formula	theory	remark	result
cubic SrO(100) deposited on monoclinic AlNbO$_4$(001)	r2SCAN+rVV10	-	work of separation 0.843 J/m²; shortest nearest-neighbour distance across the interface 1.86 Å; interface dipole -1.70 eV
monoclinic Ni$_3$Sn$_4$(20$\bar{1}$) deposited on orthorhombic MgTe$_2$O$_5$(010)	r2SCAN+rVV10	-	shortest nearest-neighbour distance across the interface 2.05 Å; interface dipole 0.451 eV
β-Al$_{0.75}$In$_{0.5}$Ga$_{0.75}$O$_3$/β-Ga$_2$O$_3$ heterostructure on β-Ga$_2$O$_3$($\bar{2}$01)	a dielectric-dependent hybrid + spin-orbit coupling	-	conduction band offset E$_c$(second layer) − E$_c$(first layer) -0.180 eV; calculated energy gap of the first layer 4.97 eV; calculated energy gap of the second layer 5.05 eV
trigonal ZrSe$_2$(0001) deposited on cubic MgTe$_2$(110)	r2SCAN+rVV10	-	work of separation 0.221 J/m²; shortest nearest-neighbour distance across the interface 2.97 Å; interface dipole 0.232 eV
hexagonal Ru$_2$B$_3$(10$\bar{1}$2) deposited on cubic CaS(100)	r2SCAN+rVV10	this method failed a lab check: work of separation	work of separation 1.25 J/m²
monoclinic Ir$_4$Si$_5$(001) deposited on hexagonal WC(10$\bar{1}$0), fit 3	r2SCAN+rVV10	-	work of separation 3.65 J/m²; shortest nearest-neighbour distance across the interface 1.85 Å; ΔΦ (film relative to the substrate) -0.336 eV
Im-3m W(111) on P63/mmc V2AlC(0001)	r2SCAN+rVV10	-	work of separation 4.77 J/m²; shortest nearest-neighbour distance across the interface 2.39 Å; ΔΦ (film relative to the substrate) -0.615 eV
face-centered cubic Rh(110) deposited on orthorhombic perovskite GdGaO$_3$(100)	r2SCAN+rVV10	this method failed a lab check: work of separation	work of separation 1.94 J/m²